Simulation summary

* the reaction CH2CO* → CH2* + CO* on Si-terminated MnP-type RhSi(011) (axes b < a < c): rev-vdW-DF2 (remark: not checked against measurements) surface reaction energy ΔE, each adsorbate in its own cell 0.22 eV
* 3C-SiC in F-43m, Ca on C's site, charge +3, 1 unpaired electron, Ca relaxed off the site: HSE (remark: from a small supercell, whose images affect the defect strongly) on-site IFC of Ca (softest axis) 4.8 eV/Å², middle eigenvalue of the on-site force-constant matrix of Ca 14.1 eV/Å², Ca self-force constant along the stiffest principal axis 22.1 eV/Å²
* near-interface oxygen vacancy in a-Al2O3/a-InGaZn4O7, 2.2 Å into the amorphous InGaZn4O7 from interface 1, total charge +1, reaction: H in the O vacancy → the vacancy + H on a nearby anion: r²SCAN (remark: one path at one site in one model; only H's modes are counted; not checked against measurements) ΔZPE of the forward barrier for H -0.054 eV, ΔZPE of the forward barrier for D -0.038 eV, zero-point contribution to the barrier of the back reaction with hydrogen -0.203 eV, zero-point energy correction to the reverse barrier for deuterium -0.144 eV, reaction-energy shift from zero-point motion for ¹H 0.149 eV, ΔZPE of reaction for D 0.105 eV
* oxygen vacancy defect in an amorphous Al2O3 capacitor with top and bottom TaN(001) electrodes and 4.8 more oxygen atoms per nm², 5.9 Å from the electrode's outer plane at interface 1, in the amorphous Al2O3, at a site bonded to 3 Al, 8.0×10¹³ per cm²: LAK (remark: one site in one model) charge state at the electrode Fermi level 0.00 e, defect-induced gain in Bader electrons of the electrode -0.01
* amorphous InGaZnO4 with a low mass density of 5.24 g cm⁻³, O atom (bonded to 1 In, 1 Ga and 2 Zn at 1.84 to 2.18 Å), defect-free, quenched sample 3: r2SCAN with semicore states (remark: such values missed their lab check; a learned potential made the glass) ¹⁷O NMR quadrupolar coupling parameter C_Q 2.91 MHz
* the reaction NiCp(NO)* → Ni(cyclo[CCHCHCHCH])(NO)* + H* on Ni-terminated δ-Ni2Si(100) (axes b < a < c): optB88-vdW//rev-vdW-DF2 (remark: this method puts whole depositions too far uphill) surface reaction energy ΔE, each adsorbate in its own cell 0.91 eV
* a-InGaZnO (In:Ga:Zn = 1:4:1), O atom (bonded to 1 In and 2 Ga; 3.47 Å from the defect) at an O vacancy holding two H (charge +2; as one H on metal and a hydroxyl; the missing O was bonded to 1 In and 2 Ga; nearest metals Ga at 1.6 Å, Ga at 2.0 Å, In at 2.6 Å, Ga at 3.2 Å and Ga at 3.3 Å): HSE06 on r2SCAN geometries (remark: such values missed their lab check; a learned potential made the glass) ¹⁷O NMR quadrupolar coupling parameter C_Q 3.89 MHz
* Sb_3 cluster on TiN(111) with NH at 100% of the next-layer N sites, lowest form found, unreacted with the surface: r2SCAN+rVV10 (remark: this method missed its lab check; an idealized termination) average adatom–adatom binding energy per atom of the cluster, isolated-adatom reference (positive = attractive) 1.72 eV, energy to remove one atom from the cluster as an isolated adatom 2.45 eV, Eb/n relative to isolated gas-phase atoms (positive = bound) 2.09 eV
* wurtzite AlN alloyed with Lu at 8.33% of the cation sites, (0001) film at -1% biaxial strain, one quasi-random Al44Lu4N48 cell, uniform polarization reversal through the layered hexagonal structure: GGA-PBEsol (remark: not checked against measurements) energy barrier to polarisation reversal, ΔEb 440.1 meV per formula unit, energy difference between the reversed and initial states at fixed dopant positions 0.2 meV per formula unit, half the switched polarization along c 132.3 μC cm⁻²
* removal of one neutral NH2 fragment from the free Ir(NH2)2⁻ ion to leave Ir(NH2)⁻: ωB97M-V//ωB97X-D3(BJ) (remark: not checked against measurements) energy of dissociation at 0 K 3.78 eV
* initially bare CoSi2(111), ending in a Si-Co-Si trilayer, after adsorbing 24.6 F per nm², removal of one surface atom as SiF4(g), 1.10 nm² cell: RPBE//r2SCAN+rVV10 (remark: not checked against measurements; a rebuilt layer, which a real surface needn't reach; an upper bound; r2SCAN+rVV10's magnetism here may be an artefact) E_rem, lowest value among the sites found, any ligands sourced from the surface -2.02 eV
* ligand-exchange pathway from Ir(CH2CHCH2)(CO)3 + Al(CH3)3 to Ir(CH3)(CO)3 + Al(CH2CHCH2)(CH3)2 in the gas phase: PBE0-D3(BJ)//ωB97X-D3(BJ) (remark: not checked against measurements) reaction enthalpy ΔHr (298 K) 46.5 kJ mol⁻¹
* Si-N cleavage reaction in silicon nitride wet etching by aqueous OH⁻ (model cluster Si(OH)2F-NHSiH3), 3 further explicit waters, etchant at 1 mol/L, associative path: r2SCAN-D4/SMD//B3LYP-D4 (remark: this method missed its lab check; the change with temperature is unreliable; ωB97M-V's Si-N barriers are far below those from measured etch rates) decadic logarithm of the Eyring–Polanyi rate per bond in s⁻¹ at 80 °C with etchant at 1 mol dm⁻³ 5.3
* indium(III) phosphide, Bi substitutional on P (BiP), neutral, 1e20 defects/cm³: HSE06 (partly with r2SCAN force constants) + T-matrix and Boltzmann transport (remark: the same calculation in r2SCAN missed its lab check) loss of lattice thermal conductivity (LTC) at 300 K 66 %, 1/κ_defective − 1/κ_pristine at 300 K 28 m K/kW
* Ge_Ni in NiSi(111) (Ni/Si-terminated, site depth 0.3 Å), axes b < a < c: r2SCAN+rVV10 on rescaled rev-vdW-DF2 geometries (remark: the same calculation in rev-vdW-DF2 missed its lab check on pure metals) incorporation energy of Ge in place of Ni with respect to crystalline Ge and ferromagnetic crystalline Ni 1.21 eV, energy change on moving the impurity to this site from an equivalent site 4.0 Å below the surface -1.92 eV
* zirconium orthosilicate in I41/amd, Er substitutional on Zr (ErZr): HSE (remark: a lower state may be missing; the host's gap may be too narrow; not checked against measurements; 4f levels left out) (+/-) transition level above the valence band 0.40 eV, (+/-) transition level below the conduction band 6.05 eV
* elementary step CF2C(O)O* + * → CFC(O)O* + F* on Rh(211): RPBE//rev-vdW-DF2 (remark: not checked against measurements) surface reaction energy ΔE, each adsorbate in its own cell -0.54 eV
* amorphous form of In2O3, O atom (of those within 4 Å) whose 1s level changes most at an O vacancy (charge +2): LAK ΔSCF on r2SCAN geometries (remark: not checked against measurements; a learned potential made the glass; without the cell's charged background, about 0.2 eV higher per unit of positive charge; some sites aren't minima in HSE06; some sites include a lasting rearrangement of the glass) site-averaged O 1s CLS (16 sites, site BE minus mean O BE in the defect-free film) 0.34 eV, O 1s core-level shift (CLS) from the mean O 1s BE of the defect-free film, minimum across 16 sites -0.51 eV, O 1s core-level binding energy shift relative to the O average in the defect-free film (maximum over 16 sites) 1.08 eV, mean O 1s core-level binding-energy shift over the 9 sites bonded to 3 In (relative to the O mean in the defect-free film) 0.11 eV, mean O 1s core-level binding-energy shift over the 7 sites bonded to 4 In (relative to the O mean in the defect-free film) 0.64 eV
* Ge(110) surface with each topmost Ge atom bonded to one H atom, etch step (*Ge)(*GeH)2GeH + HCl(g) → (*Ge)(*GeH)2GeCl + H2(g) (HCl replacing H), 1.36 nm² cell: r2SCAN+rVV10 (remark: its k-points omit Γ, so the gap may be too wide) highest occupied orbital energy of the initial slab on the absolute vacuum scale -4.97 eV, vacuum-referenced lowest unoccupied eigenvalue of the slab prior to the step -2.84 eV, top of the slab's occupied states relative to vacuum at the end of the step, with any evolved gas removed -5.20 eV
* molybdenum in Im-3m, Al–Al solute pair (both atoms on Mo lattice sites), 108-site supercell, 5.23 Å apart, on lattice sites 5.23 Å apart, sharing 2 host neighbours: r²SCAN (remark: this method missed its lab check on indium's pairs in Cu and Ag; may not be converged with the k-mesh) binding energy (positive for attraction) 0.028 eV
* fluorinated β-Ga2O3(010) with 11.6×10¹⁴ F/cm², ligand transfer F* + AlCl(CH3)2 → CH3* + AlFCl(CH3), which hands CH3 to a top Ga atom (originally bonded to 3 F and 2 O), 1.37 nm² cell: rev-vdW-DF2//r2SCAN+rVV10 (remark: r2SCAN+rVV10 missed its lab check on barriers; a higher saddle may lie on the way; the saddle covers only a later part of the step; the saddle may be that of another motion; the surface is metastable, as it has a lower form) transition-state energy relative to the initial state of the path 0.07 eV, ETS relative to the separated reactants -2.21 eV, overall barrier including desorption (largest rise from any state to a later one) 1.28 eV
* indium gallium oxide (amorphous, 3 In per 1 Ga), O atom (bonded to 4 In; 2.90 Å from the defect) at an O vacancy holding one H (charge +1; as H on metal; the missing O was bonded to 3 In; nearest metals In at 2.0 Å, In at 2.1 Å, In at 2.2 Å, In at 3.7 Å and In at 3.7 Å): r²SCAN (remark: not checked against measurements; a learned potential made the glass; without the cell's charged background, about 0.2 eV higher per unit of positive charge; with the core hole its sign may differ) initial-state oxygen 1s core-electron binding energy minus its mean value in the film without defects 0.04 eV, initial-state contribution to the O 1s binding energy shift, referenced to the same atom with no defect present 0.17 eV
* tetragonal (P42/nmc) ZrO2 with Al on 6.25% of the cation sites and compensating vacancies on 1.56% of the O sites, clamped to the polar phase's (111) plane at +3% biaxial strain, in its own lowest orientation, one quasi-random Zr30Al2O63 cell: r²SCAN (remark: the same calculation in r2SCAN+rVV10 missed its lab check; the tetragonal cell is distorted, and is tetragonal only on average) mean static dielectric constant at fixed strain 38.7, static permittivity normal to the film at fixed strain, with its fourfold axis at about 55° to the film's normal 29.5, lowest principal static dielectric constant at constant strain 19.3, intermediate principal value of the clamped static dielectric tensor 35.0, maximum principal static dielectric constant, strain-clamped 61.9
* bare W(110) slab, reaction Zr(NMe2)4 → C8H23N4Zr* + H* (by C-H scission; Zr(NMe2)4 = tetrakis(dimethylamido)zirconium) at a full inhibitor layer of butanethiol (bound by BuSH → C4H9* + S* + ½ H2; 2.7 per nm²), less one molecule per cell,, 1.48 nm² cell: r2SCAN+rVV10 (remark: other bonds change too) C–H distance of the forming or breaking bond in the activated complex 1.47 angstrom, H–W distance of the forming or breaking bond in the activated complex 1.84 angstrom, C–W distance of the forming or breaking bond in the activated complex 2.45 angstrom